{"compound": "an adlayer of N(CH3)2 on W(110)", "system": "1.14 nm² cell", "method": "r²SCAN+rVV10//rev-vdW-DF2", "average formation energy per adsorbate at a coverage of 0.9 nm⁻², relative to gas-phase CH₄, NH₃ and H₂ [eV]": 0.57, "average formation energy per adsorbate at a coverage of 1.8 nm⁻², relative to gas-phase CH₄, NH₃ and H₂ [eV]": 0.57, "average formation energy per adsorbate at a coverage of 2.6 nm⁻², relative to gas-phase CH₄, NH₃ and H₂ [eV]": 0.62, "average formation energy per adsorbate at a coverage of 3.5 nm⁻², relative to gas-phase CH₄, NH₃ and H₂ [eV]": 0.62, "average formation energy per adsorbate at a coverage of 5.3 nm⁻², relative to gas-phase CH₄, NH₃ and H₂ [eV]": 0.99}
{"compound": "isolated neutral Be–Rb atom pair", "system": "lowest electronic state found, spin-unrestricted", "method": "scalar-relativistic r²SCAN", "⟨S²⟩(R = 1.4 Å)": 3.75, "⟨S²⟩(R = 1.5 Å)": 3.75, "⟨S²⟩(R = 1.6 Å)": 3.75, "⟨S²⟩(R = 1.8 Å)": 3.75, "⟨S²⟩(R = 2 Å)": 0.78, "⟨S²⟩(R = 2.2 Å)": 0.78}
{"compound": "perovskite-type SrTiO₃ in which barium replaces 1 of the strontium atoms in 4 formula units", "system": "(001) film at +3% biaxial strain, space group Pmm2, pseudocubic axes a ≤ b", "method": "r²SCAN+rVV10", "remark": "not checked against measurements; for one orientation of the dopants; its symmetry isn't settled", "a-axis lattice constant [Å]": 4.042, "b [Å]": 4.042, "lattice constant c [Å]": 3.843, "formula-unit volume [Å3]": 62.78, "average inter-octahedral bond angle at the shared anions [°]": 170.6}
{"compound": "splitting of surface-bound Si₂H₆ into 2 surface-bound SiH₃ fragments on rhodium(111) with a pre-existing chlorine coverage of 4.0 atoms per nm²", "system": "1.01 nm² cell", "method": "RPBE//rev-vdW-DF2", "remark": "the path may rise further; any barrier to entering the layer is left out; only an estimate, as no saddle converged; further bonds break past the saddle", "TS energy vs. gas-phase reactant [eV]": 0.40}
{"compound": "amorphous InGaZnO4 of low density (5.24 g/cm³)", "system": "O atom (bonded to 1 In, 1 Ga and 1 Zn; 3.03 Å from the defect) at interstitial H (charge -1; as H on metal; nearest metals In at 1.8 Å, Zn at 2.7 Å, Zn at 2.7 Å, Ga at 2.9 Å and Ga at 3.3 Å)", "method": "DFT-r2SCAN", "remark": "such values missed their lab check; a learned potential made the glass; usually not the lowest form at this charge", "oxygen-17 quadrupolar coupling C_Q [MHz]": 5.57, "ηQ": 0.73}
{"compound": "O2 adsorbed on Si0.5Ge0.5(100), with OH on each dimer's Si and H on its Ge, on alternate sides of the row", "system": "coverage 0.82 per nm², reacted: 2 of its O on 1 Si, inserted into a surface bond, and in the surface 1 Si-Si bond opened", "method": "RPBE-D3//r²SCAN+rVV10", "remark": "not checked against measurements; one random arrangement of the alloy; other products may be lower", "reactive adsorption energy relative to the gas-phase molecule (negative = exothermic) [eV]": -1.95}
{"compound": "thermal (plasma-free) ALD of Ru on Ru(0001), Ru(dmbd)(CO)₃ + N₂H₄ chemistry", "system": "doses: 10 Pa for 2 s then 100 Pa for 10 s, with 5 s purges, dmbd: 2,3-dimethylbutadiene", "method": "a mean-field microkinetic model on RPBE//rev-vdW-DF2 (worse than guessing on published processes)", "remark": "this model missed its lab check; the model has no sink for the precursor's carbon, so any that stays limits growth", "lowest deposition temperature within the ALD window, scanned from 50 to 400 °C [°C]": 350}
{"compound": "gas-phase dissociative ionization e⁻ + CoCp(CO)(N2) → CoCp(N2) + CO⁺ + 2 e⁻", "method": "r²SCAN-D4//ωB97X-D3(BJ)", "remark": "not checked against measurements; a ground state's spin is unsure", "0 K thermochemical threshold energy [eV]": 15.61}
{"compound": "gas-phase dissociative electron attachment e⁻ + B(SMe)3 → B(SMe)2⁻ + SMe", "method": "B2GP-PLYP-D3(BJ)//ωB97X-D3(BJ)", "remark": "not checked against measurements", "0 K thermochemical threshold energy [eV]": 3.30}
{"compound": "Au monovacancy on the mixed Al–Au termination of P21/m AuAl(10-1)", "system": "ideal cut, lowest-energy termination, cell with β = 92°", "method": "DFT-r2SCAN", "remark": "this method missed its lab check on pure metals' adatoms; a lower path may exist; this ideal face wouldn't be stable in equilibrium", "energy barrier to migration parallel to [010] [eV]": 0.62, "Q∥ (E_f + Em) for diffusion parallel to [010], stoichiometric crystal at 300 °C [eV]": 1.04, "migration energy barrier transverse to [010] [eV]": 1.18, "ΔEf + ΔEm for diffusive transport perpendicular to [010], stoichiometric crystal at 300 °C [eV]": 1.60}
{"compound": "β-silicon nitride", "system": "interstitial H atom (Hᵢ), charge +1, no free-carrier scattering, 1e20 defects/cm³", "method": "PBEsol (partly with r²SCAN force constants) + T-matrix and Boltzmann transport", "remark": "the same calculation in r2SCAN missed its lab check on dopants that give free carriers; the defect's scattering is probably a little low; this method makes the pure crystal's conductivity far too high", "phonon thermal conductivity normal to the c-axis at 300 K [W m⁻¹ K⁻¹]": 101, "c-axis lattice thermal conductivity κL at 300 K [W m⁻¹ K⁻¹]": 219}
{"compound": "(101) face of alpha-cristobalite SiO₂ carrying 4.9 hydroxyls per square nanometre as single silanols", "system": "N atom (in C3H9AlNO; bonded to 2 H and Al; accepting an H bond from O) of the adsorbed product of the step O-AlMe(OiPr)* + NH3 → O-Al(NH2)(OiPr)* + CH4 (earlier: AlMe2(OiPr) monomer binds at O-H and loses Me as CH4), coverage 0.61 per nm²", "method": "HSE06 ΔSCF on r²SCAN+rVV10 geometries", "remark": "not checked against measurements; the product may have lower forms", "N 1s binding energy shift relative to N bonded to 3 H in gas-phase NH₃ [eV]": -1.49}
{"compound": "the gas-phase ion-pair formation e⁻ + OsMe4 → OsMe3⁺ + CH3⁻ + e⁻", "method": "PBE0-D3(BJ)//ωB97X-D3(BJ)", "remark": "not checked against measurements", "0 K thermochemical threshold energy [eV]": 10.08}
{"compound": "regular Si-Si bond with added H near the interface of Si4O5N2 on Si(001)", "system": "1.0 Å into the Si from interface 1", "method": "DFT-HSE06", "remark": "one site in one model; the defect moves or rebonds away from this site", "net spin moment of the cell at charge 0 [μB]": 1, "shortest bond distance from the H atom, to a neighbouring Si, charge state 0 [Å]": 1.491, "intrinsic atomic orbital (IAO) partial charge of H in charge state 0 [e]": -0.14, "Hirshfeld spin moment of the Si atom carrying the most spin, charge state 0 [μB]": 0.49}
{"compound": "formation of the ZnCl(PH₃)⁺/Cl⁻ ion pair in electron collisions with free ZnCl₂(PH₃) molecules", "method": "CCSD(T)//ωB97X-D3(BJ)", "remark": "not checked against measurements", "0 K thermochemical threshold energy [eV]": 7.17}
{"compound": "a-In-Zn-O (cation ratio In:Zn = 1:2)", "system": "Zn atom (neighbours O at 1.90, 1.93, 1.99 and 2.14 Å; H at 1.70 Å; nearest metal Zn at 3.02 Å; 1.7 Å from the defect) at interstitial H (charge 0; as H on metal; nearest metals Zn at 1.7 Å, In at 2.0 Å, Zn at 2.3 Å, In at 2.8 Å and In at 2.9 Å)", "method": "HSE06 on r²SCAN geometries", "remark": "a learned potential made the glass; the structure isn't a minimum in HSE06; this form is never the stable one in HSE06", "Ns↑ − Ns↓ in the atom's PAW sphere [electrons]": -0.013, "p spin population ρp inside the atom's PAW sphere [electrons]": -0.009, "l = 2 spin population in the atom's PAW augmentation sphere [electrons]": 0.079}